Simulation summary

rhodium aluminide in No. 221, vacancy-mediated Ru diffusion, initial configuration Ru on Al site plus V(Al), ground-state pair has Ru shifted to the Rh site; optB86b-vdW on r²SCAN geometries (remark: not checked against measurements; an upper bound; activation energies built on it missed their lab check); barrier to long-range 3D migration 2.37 eV; highest transition-state energy among the impurity hops, referenced to the ground-state impurity–vacancy complex 1.98 eV